{"compound": "Ba₂HfSe₂S₂", "space_group": "No. 139", "system": "nitrogen substituting for selenium (NSe), at the chemical potential limit most favorable to the defect", "method": "r2SCAN+rVV10 with HSE06 band edges", "remark": "further charges may be stable", "midgap formation energy [eV]": 3.47}
{"compound": "PdS₂", "space_group": "No. 61", "method": "r2SCAN+rVV10", "layer thickness z_max − z_min from atomic coordinates [angstrom]": 1.29, "d_interlayer (bulk) [angstrom]": 3.76, "d_min (interlayer, atom to atom) [angstrom]": 3.25}
{"compound": "Ge2SeS", "space_group": "Pmc21", "system": "(010) surface, ending in Ge over S, from the bulk band edges", "method": "r2SCAN+rVV10", "electron affinity (EA) [eV]": 3.61}
{"compound": "BaAg2MgV2O8", "space_group": "P-3", "system": "Al on Mg's site", "method": "DFT-HSE06", "charge-state transition level (+/0) referenced to the VBM [eV]": 3.27, "charge-state transition level (+/0) under the CBM [eV]": 1.15}
{"compound": "half-Heusler ScPdSb", "space_group": "F-43m", "system": "self-trapped electron", "method": "DFT-r2SCAN", "remark": "no self-trapped carrier was found", "polaron stabilization energy [eV]": 0.00}
{"compound": "InAl3N4", "space_group": "Cm", "system": "N on Al's site, site 2a at 0.5 0 0.5", "method": "r2SCAN with HSE06 band edges", "remark": "further charges may be stable", "0–0 transition energy for electron capture starting from charge state +1 [eV]": 1.77, "lattice relaxation energy for electron capture by the +1 charge state [eV]": 0.71, "mean energy of the phonons coupled to electron capture by a center of charge +1 [meV]": 60, "lower-bound Huang-Rhys factor for capture of an electron by the defect with charge +1": 11.8, "classical electron capture barrier for charge state +1 [eV]": 0.40, "peak emission energy E_em for electron capture at charge +1 (if radiative) [eV]": 1.06}
{"compound": "(101)-oriented stannite Cu₂CoSiS₄ surface", "system": "terminated by half a layer of Co over S, from the bulk band edges", "method": "DFT-HSE06", "ionization potential [eV]": 6.51}
{"compound": "AgGaGeS₄", "space_group": "No. 82", "system": "iron substituting for gallium (FeGa), at the chemical potential limit most favorable to the defect", "method": "r2SCAN with HSE06 band edges", "remark": "further charges may be stable", "defect formation energy at the valence band maximum (q = +3) [eV]": 0.82, "defect formation energy at the valence band maximum (q = +2) [eV]": 0.46, "defect formation energy at the valence band maximum (q = +1) [eV]": 0.45, "defect formation energy at the valence band maximum (q = 0) [eV]": 0.30, "defect formation energy at the valence band maximum (q = -1) [eV]": 2.03}
{"compound": "ThNBr", "space_group": "P4/nmm", "system": "Y on Th's site", "method": "r2SCAN+rVV10 with HSE06 band edges", "remark": "further charges may be stable", "charge-state transition level (3+/−) referenced to the VBM [eV]": 0.88, "charge-state transition level (3+/−) under the CBM [eV]": 2.75}
{"compound": "Cu2ZnSnS4", "space_group": "I-42m", "system": "(101) surface, ending in half a plane of Zn over S, from the bulk band edges", "method": "DFT-r2SCAN", "electron affinity (EA) [eV]": 4.75}
{"compound": "cubic SnO₂", "space_group": "No. 205", "system": "fluorine substituting for oxygen (FO), at the chemical potential limit most favorable to the defect", "method": "r2SCAN with HSE06 band edges", "midgap formation energy [eV]": -1.34}
{"compound": "SiSe", "space_group": "No. 5", "method": "r2SCAN+rVV10", "layer thickness z_max − z_min from atomic coordinates [angstrom]": 3.59, "d_interlayer (bulk) [angstrom]": 6.27, "d_min (interlayer, atom to atom) [angstrom]": 3.61}